r2SCAN meta-GGA predicts that a Ga atom (bonded to 4 O; 3.92 Å from the defect) at an O vacancy (charge 0; the missing O was bonded to 1 In, 1 Ga and 1 Zn; nearest metals In at 1.7 Å, Zn at 2.0 Å, Ga at 2.1 Å, Zn at 2.8 Å and Ga at 3.1 Å) in a-InGaZnO₄ (cooling rate 3 K/ps) (remark: such values missed their lab check; a learned potential made the glass; it may ionize in a larger cell) has a nuclear quadrupole coupling constant C_Q of ⁷¹Ga of -17.1 MHz and a quadrupolar asymmetry parameter η_Q of 0.30.